PBEsol on r2SCAN geometries predicts that an extra Rh atom in hydrogenated amorphous silicon carbonitride (SiCN:H) with 39% H (charge +1, Fermi level at mid-gap, mean over cells' lowest sites) (remark: not checked against measurements; the glass is a bond-switching model; the glass settled further in some cells) has a solution energy relative to bulk Rh of 1.88 eV and a formation energy with μ_Rh set to the energy of an isolated Rh atom of -4.79 eV.
r2SCAN ΔSCF on r2SCAN+rVV10 geometries gives a C atom (in C2H5O3Zn; bonded to 3 H and C) of the adsorbed product of the step O-ZnEt* + O3 → O-Zn(OOOEt)* (earlier: ZnEt2 binds at O-H and loses Et as C2H6) on hydroxylated wurtzite ZnO(0001) (5.6 bridging OH/nm²) (coverage 0.92 per nm²) (remark: its lab check passed, but had no case like this; the slab has an unscreened polarization field; the slab's own field lowers the top's lines by roughly 0.2 eV against the substrate's; the product may have lower forms) a C 1s core-electron binding energy (CEBE) from the adsorbate-free substrate's vacuum level on a scale anchored to one measured line of 288.50 eV.
optB88-vdW//r2SCAN+rVV10 gives the reaction C-H* + RuO4 → C-(RuO4·H)* at a full inhibitor layer of bis(dimethylamino)dimethylsilane (bound by SiMe2(NMe2)2 + H* → SiC4H12N* + C2H7N; 0.7 per nm²) on methylated amorphous SiO2 (a model of SiOCH), with 2.8 Si-CH3 and 1.4 OH per nm² (1.45 nm² cell) (remark: not checked against measurements; one patch of a glass that a learned potential made; the slab may have a lower form) an apparent barrier (transition state vs. separated reactants) of 0.77 eV, a reaction barrier from the adsorbed state of 1.38 eV, a change in transition-state energy on inhibition, inhibited minus uninhibited, most favourable site on each surface of 0.09 eV and a reaction energy from the separated reactants to the adsorbed products of -0.78 eV.
r2SCAN-D4//ωB97X-D3(BJ) gives gaseous SnBrI (name: bromoiodotin) (remark: not checked against measurements; probably a little low, as the bonds to iodine come out too short) a vertical electron affinity of 1.59 eV and a vertical detachment energy of the anion of 1.88 eV.
HSE06 on r2SCAN+rVV10 geometries gives polar orthorhombic (Pca21) Hf0.5Zr0.5O2 with Mg on 3.12% of the cation sites and compensating vacancies on 1.56% of the O sites ((111) film at -3% biaxial strain, one quasi-random Zr16Hf15MgO63 cell, lowest unconstrained path found for polarization reversal in 32 formula units) a calculated band gap (at the transition state) of 5.34 eV.
scalar-relativistic CCSD(T) gives an isolated pair of neutral Ar and In atoms (lowest electronic state found, relative to the separate atoms) (remark: not checked against measurements) a pair potential V(r) at r = 0.3 Å of 6179.9 eV, a pair potential V(r) at r = 0.35 Å of 4203.0 eV, a pair potential V(r) at r = 0.4 Å of 2946.9 eV, a pair potential V(r) at r = 0.45 Å of 2137.4 eV, a pair potential V(r) at r = 0.5 Å of 1593.8 eV and a pair potential V(r) at r = 0.6 Å of 942.2 eV.
r2SCAN on r2SCAN+rVV10 geometries predicts that a free-standing (001) slab of monoclinic (P21/c) ZrO2 with 6 cation layers (with 2 HCl taken up on each face per 27 Å² cell) (remark: not checked against measurements; sensitive to the arrangement of H) has an absolute difference in E_vac between the top and bottom surfaces of 0.01 eV.
HISS predicts that amorphous indium gallium zinc oxide (In:Ga:Zn = 1:1:2 in atomic ratio) with interstitial hydrogen (162-atom sample no. 7, Fermi level at the conduction band minimum, against ½H2) (remark: a learned potential made the glass; not checked against measurements; corrected for the glass's own relaxation) has a formation energy at the most stable site in charge state +1 of -0.54 eV.
r2SCAN + transition-state theory with a kT/h prefactor predicts that a regular Al-O bond near the interface of amorphous Al2O3 on bixbyite In2O3(001) (2.0 Å into the amorphous Al2O3 from interface 2, total charge 0, reaction: Al-O + H2 → Al-H + H-O) (remark: one path at one site in one model; may include a change elsewhere in the stack; an end point may not be fully relaxed; not checked against measurements) has a decadic logarithm of the ZPVE-corrected rate constant of the reverse reaction in s⁻¹ at 125 °C of 6.9 and a decadic logarithm of the ZPVE-corrected rate constant of the reverse reaction in s⁻¹ at 400 °C of 9.6.
r2SCAN ΔSCF on r2SCAN+rVV10 geometries predicts that a surface Si atom (bonded to H and 2 Si, and to O of the adsorbate; 0.3 Å above the adsorbate-free surface's top heavy atom) beside reacted MoO2Cl2 (split into Cl2MoO (on H and Si) and O (on Si)) on Si(111) slab with every first-layer Si singly terminated by H (coverage 0.87 per nm²) (remark: its lab check passed, but had no case like this; other products may be lower) has a Si 2p3/2 core-electron binding energy (CEBE) from the adsorbate-free substrate's vacuum level on a scale anchored to one measured line of 104.96 eV, a Si 2p3/2 CLS relative to the substrate component of 0.97 eV, a ΔBE_initial(Si 2p3/2) vs. substrate peak of 0.43 eV and a final-state relaxation term in BE(Si 2p3/2) − BE(substrate Si 2p3/2) of 0.54 eV.
r2SCAN+rVV10 gives the reaction Si-C + NH3 → Si-NH2 + H-C of one molecule with one Si-C bond in Si40O40N18C10H14 model of amorphous SiOCN with 11 at.% hydrogen (at one 1.88 Å bond picked as typical, with the attacked Si bonded to 2 O, 1 N and 1 C, and the leaving C to 2 H and 2 Si at angles of 106°, 106° and 129° to the bond, at the transition state) (remark: the glass is a bond-switching model) an imaginary wavenumber ν̃‡ with the spectator glass atoms fixed of 1265 cm-1, a separation between the Si under attack and the departing C of 2.23 angstrom, a distance between the attacked Si and the N of the molecule of 1.87 angstrom, a d(N_molecule–H_transferred) of 1.25 angstrom and an interatomic distance between the departing C and the migrating H of 1.38 angstrom.
PBEsol + Boltzmann transport with a constant mean free path gives LaGa6 in P4/nbm (r2SCAN structure) (remark: the same calculation in r2SCAN missed its lab check; so anisotropic that a polycrystal's value can lie far from the mean) an ordinary Hall coefficient for B ∥ a and ωcτ ≪ 1 at 295 K (RH < 0 for electrons) of -10.5 ×10⁻¹⁰ m³/C, a weak-field ordinary Hall constant at 295 K for a c-axis field (positive if hole-like) of -4.07 ×10⁻¹⁰ m³/C and an ordinary RH at 295 K (low-field limit, directional average, negative if electron-like) of -8.35 ×10⁻¹⁰ m³/C.